Simulation summary

## LiCu2Pd2In intermetallic [Imm2], periodic 1/1 multilayer
vdW-DF results
density of states within about 0.4 eV of the Fermi energy: 0.289 states/eV per atom

## MgPd3Cu2 intermetallic [P-3m1]
DFT-PBEsol results
density of states within about 0.4 eV of the Fermi energy: 0.257 states/eV per atom

## MoNi3 [Pm-3m]
DFT-PBEsol results
single-crystal elastic constant C44: 107.3 GPa
largest local spin magnetic moment μ_spin: 0.772 μ_B
ν_VRH: 0.348
polycrystalline P-wave velocity: 6.058 km s⁻¹
speed of sound (shear waves, polycrystal): 2.926 km s⁻¹
elastic-constant Debye temperature T_D: 432.5 K

## Ge1 P4 Si1 Zn2 [Pc], periodic 2/2 multilayer
DFT (r2SCAN) results
average bond length from Ge to its 4 closest atoms: 2.394 Å
average bond length from Si to its 4 closest atoms: 2.309 Å

## AgAu intermetallic [Pbcm], periodic 2/2 multilayer
DFT (r2SCAN) results
remark: doubtful: differences from other cells or methods may come from unequal k-meshes, smearings or other settings
arithmetic mean of the Voigt and Reuss shear moduli: 27.86 GPa
modulus of elasticity (Hill average): 77.79 GPa

## Al2SbAs [P-6m2], 3 + 3 superlattice
PET-OMAD-S (machine-learned potential) results
enthalpy of formation: -0.11 eV atom⁻¹

## Ca2HfTiSb4 (calcium hafnium titanium antimonide) [P2/m], periodic 1/1 multilayer
hybrid DFT (HSE06) results
density of states within about 0.4 eV of the Fermi energy: 0.199 states/eV per atom

## cubic BaNbO3
hybrid DFT (HSE06) results
computed band gap: 0.00 eV